Eu4O4SeS [C2/m] by HSE06 hybrid DFT => largest local spin magnetic moment μ_spin 5.971 μ_B, ΔE_mix vs. P-3m1 Eu2O2S and P-3m1 Eu2O2Se 5.201 meV per atom
V2MgBr6 [C2/m], in the MgV2Cl6 lattice by HISS => largest local spin magnetic moment μ_spin 2.686 μ_B